Computed values

Task: estimate the GGA-PBEsol result for the band of the Ru-O stretch of O bonded to Mo and Ru (the lower in wavenumber of 2 such; one mode per cell) at the reacting site after the step MoO2Cl2 → MoO2Cl* + Cl* on bare Ru(0001) (1.0 nm² cell) (remark: such values missed their lab check in r2SCAN+rVV10; the product may have lower forms).
Answer: harmonic wavenumber 400 cm-1

Q: What does r2SCAN+rVV10 give for Ta_4 on clean α-Al2O3(0001) (no chemical reaction with the support) (remark: this method missed its lab check; the flat form isn't level)?
A: The energy of the heaped or upright form less the flat-lying form is 0.61 eV.

Task: estimate the LAK on r2SCAN geometries result for a Zn atom (neighbours O at 1.94, 1.96 and 2.07 Å; H at 1.62 Å; nearest metal Ga at 2.85 Å; 1.62 Å from the defect) at interstitial H (charge -1; as H on metal; nearest metals Zn at 1.6 Å, Ga at 1.8 Å, Ga at 2.7 Å, In at 3.1 Å and Ga at 3.3 Å) in amorphous InGaZnO4 (remark: such values missed their lab check; a learned potential made the glass; usually not the lowest form at this charge).
Answer: quadrupole coupling C_Q of ⁶⁷Zn 21.1 MHz and field-gradient asymmetry η 0.15

Task: estimate the ωB97M-V/SMD//B3LYP-D4 result for the aqueous cleavage of the Si-Si bond of Si(SiH3)2(OH)-SiH3 (a cluster model of silicon) by HF with H3O⁺ (3 further explicit waters, etchant at 1 mol/L, its parts already together, associative path) (remark: this method missed its lab check; a structure keeps a stray imaginary mode).
Answer: electronic energy of the product complex relative to the separated reactants -143.4 kJ/mol